Task: estimate the PBEsol result for tetragonal Sc₂HfN₃ (I4/mmm, no. 139).
Answer: ΔH_f -2.08 eV per atom

Q: What does r2SCAN give for orthorhombic K₂Li₄AsSb (Pmm2, no. 25)?
A: The calculated band gap E_g is 1.17 eV.

Q: What does PET-MAD-S 1.6+D3(BJ) (machine-learned potential) give for tetragonal ordered In₀.₄Ga₀.₆N (I4̄m2, no. 119)?
A: The lowest zone-centre optic mode frequency (negative when imaginary) is 88.26 cm⁻¹, the κ_l,avg (300 K) is 78.88 W m-1 K-1, the κ_ph(300 K) perpendicular to the c axis is 94.39 W m-1 K-1 and the directionally averaged lattice thermal conductivity at room temperature without isotope scattering is 85.74 W m-1 K-1.

Task: estimate the PBEsol result for rhombohedral Cd₂Al₃InO₈ (R3̄m, no. 166).
Answer: polycrystalline longitudinal sound velocity 6.651 km s⁻¹, polycrystalline shear wave velocity 3.384 km s⁻¹ and elastic Debye temperature θ_D 504.1 K

Task: estimate the r2SCAN result for MnAlSn (Pnma) (remark: without LO-TO splitting).
Answer: highest optical phonon frequency at Γ 384 cm⁻¹

Task: estimate the RS-DDH result for monoclinic BiSbTe₂Cl₂ (Pm, no. 6).
Answer: calculated lowest direct band-gap energy E_dir 1.798 eV

Q: What does LDA give for CuSiO3 (Pmma) (+1% biaxial strain in the (001) plane) (remark: not the ground state)?
A: The net spin moment is 0.20 μB/atom.

Q: What does HSE06 give for Al3BNP3 (Cm) (at 6 GPa)?
A: The d_max from B to its first coordination shell is 1.594 angstrom and the relative change in volume ΔV/V_0 is -4.751 %.

Q: What does PBEsol give for tetragonal Ni₅GeSi (P4/mmm, no. 123)?
A: The ΔH_f is -0.40 eV per atom.

Q: What does PET-OMat-S (machine-learned potential) give for orthorhombic AlInSbBi (Pmm2, no. 25)?
A: The ω_max(Γ) of the simulation cell is 280.2 cm⁻¹ and the energy of mixing ΔE_mix (reference states: In₂SbBi and Al₂SbBi, both in space group P4̄m2) is 11.81 meV/atom.

Q: What does PBEsol+DMFT give for Cu2Sb-type manganese aluminum germanide?
A: The largest long-lived d-shell local moment in the paramagnetic state is 2.121 Bohr magnetons and the max. d-shell μ_inst is 2.690 Bohr magnetons.

Q: What does r2SCAN give for CoAl4 (I4/mmm)?
A: The elastic stiffness coefficient c33 is 160.9 GPa, the elastic stiffness coefficient c44 is 60.45 GPa, the Poisson's ratio (Hill) is 0.283, the polycrystalline longitudinal sound velocity is 7.040 km s⁻¹, the polycrystalline shear wave velocity is 3.871 km s⁻¹ and the elastic Debye temperature θ_D is 531.5 K.

Task: estimate the PBEsol result for La2Ir2Ni (Immm) (+4.5% biaxial strain in the (001) plane).
Answer: average DOS within approximately ±0.2 eV of the Fermi level 0.522 states/eV per atom, strain energy per atom 54.24 meV/atom and mean biaxial stress (tension positive) 8.880 GPa

Task: estimate the r2SCAN result for monoclinic Y₄In₂O₉ (Cm, no. 8).
Answer: V/N 13.3 Å^3/atom

Task: estimate the PET-OMat-S (machine-learned potential) result for YScPdZn (Amm2).
Answer: V/N 21.2 Å^3/atom

Task: estimate the LDA result for trigonal InGa₂As₂Sb (P3m1, no. 156).
Answer: ΔH_f -0.15 eV per atom